Calculated properties

CdHgIn2F10 (P-1) / WC (remark: doubtful: it includes the strain energy of another functional's geometry) / enthalpy of formation: -2.12 eV per atom
orthorhombic ScTiAu2 (Pmma, No. 51) / SevenNet-l3i5 (machine-learned potential) / enthalpy of formation: -0.61 eV per atom
orthorhombic Ge2Sn3Si2C (Amm2, No. 38) / PBEsol+SOC (remark: doubtful: it includes the strain energy of another functional's geometry) / enthalpy of formation: 0.50 eV per atom
orthorhombic Ba2ZnAsP (Ima2, No. 46) / PBEsol / enthalpy of formation: -0.96 eV per atom
L12 Cu3Al (Pm-3m, No. 221) / RPA@r2SCAN / enthalpy of formation: -0.19 eV per atom; vs measured: Cu3Al (phase not stated): formation enthalpy = -16.8 kcal/mol (298 K)
MoPt (P4/mmm) / HSE06 / enthalpy of formation: -0.27 eV per atom
cubic Sr6Si2N (Fm-3m, No. 225) / r2SCAN-L / enthalpy of formation: -0.40 eV per atom
RhNiP (P-62m) / PBEsol / enthalpy of formation: -0.68 eV per atom
triclinic In2AlGaB2P6 (P1, No. 1) / LDA (remark: doubtful: it includes the strain energy of another functional's geometry) / enthalpy of formation: -0.22 eV per atom
tetragonal Zr8AsP3 (I4mm, No. 107) / vdW-DF3-opt2 (remark: doubtful: it includes the strain energy of another functional's geometry) / enthalpy of formation: -1.02 eV per atom
ScTiAl4 (F-43m) / HSE06 / enthalpy of formation: -0.43 eV per atom
Mg7Zn (P-6m2) / r2SCAN / enthalpy of formation: 0.00 eV per atom
MgZrCo4 (F-43m) / r2SCAN+rVV10 / enthalpy of formation: -0.16 eV per atom
rhombohedral InAl4P4As (R3m, No. 160) / optB86b-vdW (remark: doubtful: it includes the strain energy of another functional's geometry) / enthalpy of formation: -0.51 eV per atom
HfZr3N (Pm-3m) / MACE-MPA-0 (machine-learned potential) / enthalpy of formation: -0.70 eV per atom
trigonal ZrTi2Pt3Si3 (P3m1, No. 156) / PBEsol / enthalpy of formation: -1.00 eV per atom
TaWMoAs3 (R3) / HSE06 / enthalpy of formation: -0.29 eV per atom
orthorhombic MgGeAs2 (magnesium germanium arsenide) (Pna21, No. 33) / rev-vdW-DF2 (remark: doubtful: it includes the strain energy of another functional's geometry) / enthalpy of formation: -0.25 eV per atom
tetragonal Ir2PdGa3 (P4/mmm, No. 123) / HSE06 (remark: doubtful: it includes the strain energy of another functional's geometry) / enthalpy of formation: -0.64 eV per atom
Ca4Sn2Se5S (C2) / LDA / enthalpy of formation: -1.56 eV per atom
Ta3TiN2 (P3m1) / optPBE-vdW / enthalpy of formation: -1.03 eV per atom
tetragonal Ti2Ta2Ru (I4/mmm, No. 139) / PBEsol / enthalpy of formation: -0.26 eV per atom
hexagonal zirconium monoxide / r2SCAN / enthalpy of formation: -2.91 eV per atom
tetragonal AgHg2InTe4 (I-42m, No. 121) / PBEsol / enthalpy of formation: -0.18 eV per atom